We ran transition-state theory on rev-vdW-DF2//r²SCAN+rVV10 on the etch step (*O)SiF3 + HF(g) → *OH + SiF4(g) (HF breaking the last Si-O back bond) on α-cristobalite SiO2 cut along the (101) plane and hydroxylated to 4.9 Q³ Si–OH groups per nm² (computational cell spanning 1.63 nm² in the surface plane) (remark: r2SCAN+rVV10 missed its lab check on barriers) and found that its log10 of the reaction rate per free site in s⁻¹ from the gas phase at 1 Torr and 25 °C is -7.1, its log10 of the reaction rate per free site in s⁻¹ from the gas phase at 1 Torr and 250 °C is -3.2, its log10 of the reaction rate per free site in s⁻¹ from the gas phase at 1 Torr and 600 °C is -1.0, its log10(k/s⁻¹) for barrier crossing from the adsorbed state at 25 °C is -5.9, its log10(k/s⁻¹) for barrier crossing from the adsorbed state at 250 °C is 1.8 and its log10(k/s⁻¹) for barrier crossing from the adsorbed state at 600 °C is 6.0.

We ran transition-state theory on HSE06-D3(BJ)//r²SCAN+rVV10 on the etch step (*Si)(*SiH)2SiH + H2O(g) → (*SiH)2SiH(OH) + *SiH (H2O breaking the Si-Si back bond) on (110)-oriented silicon in which every top surface atom carries one H atom (computational cell spanning 1.25 nm² in the surface plane) (remark: r2SCAN+rVV10 missed its lab check on barriers) and found that its log10 of the reaction rate per free site in s⁻¹ from the gas phase at 1 Torr and 25 °C is -20.9, its log10 of the reaction rate per free site in s⁻¹ from the gas phase at 1 Torr and 250 °C is -10.8, its log10 of the reaction rate per free site in s⁻¹ from the gas phase at 1 Torr and 600 °C is -5.4 and its log10(k/s⁻¹) for barrier crossing from the adsorbed state at 25 °C is -14.7.

When the reaction H2(g) + Br* → H* + HBr(g) (exchange with a surface group; the two bonds swap partners) at a surface Ge atom on Br/Ge(111) (cell cross-section 1.25 nm² parallel to the surface) is calculated with transition-state theory on RPBE//r²SCAN+rVV10 (remark: not checked against measurements; a higher saddle may lie on the way), the log10 of the reaction rate per free site in s⁻¹ from the gas at 1 Torr and 300 °C is -15.9, the log10 of the reaction rate per free site in s⁻¹ from the gas at 1 Torr and 400 °C is -12.9 and the log10 of the reaction rate per free site in s⁻¹ from the gas at 1 Torr and 500 °C is -10.7.

When the reaction SiCl2(g) + Cl* → SiCl3* (insertion in a surface bond) at a surface Si atom on Cl-covered Si0.5Ge0.5(001)-2×1, strained to the lattice of Si (−2.0%) (2.36 nm² cell) is calculated with transition-state theory on rev-vdW-DF2//r²SCAN+rVV10 (remark: not checked against measurements; one random arrangement of the alloy), the log10 of the reaction rate per free site in s⁻¹ from the gas at 1 Torr and 400 °C is -0.3, the log10 of the reaction rate per free site in s⁻¹ from the gas at 1 Torr and 600 °C is 0.1, the log10 of the reaction rate per free site in s⁻¹ from the gas at 1 Torr and 800 °C is 0.4, the log10 of the reaction rate per free site in s⁻¹ from the gas at 1 Torr and 1000 °C is 0.6, the log10(k/s⁻¹) from the adsorbed state at 400 °C is 8.8 and the log10(k/s⁻¹) from the adsorbed state at 600 °C is 9.4.